DFT results

PET-OMat-S (machine-learned potential) gives Ba2IrPtO6 (space group #225) (remark: not the ground state) a lowest zone-center optical phonon frequency (negative if imaginary) of -144.0 1/cm. GGA-PBEsol gives Ga3AlAsSb3 (space group #156) (uniaxial strain ∥ [11-20]: -1%) a lowest zone-center optical phonon frequency (negative if imaginary) of 36.14 1/cm. r2SCAN meta-GGA gives InAl3P3Sb (space group #25) (+3% (001) biaxial strain) a lowest zone-center optical phonon frequency (negative if imaginary) of 69.44 1/cm. SG4 gives BaPtInSn2 (space group Imm2) a lowest zone-center optical phonon frequency (negative if imaginary) of 50.43 1/cm.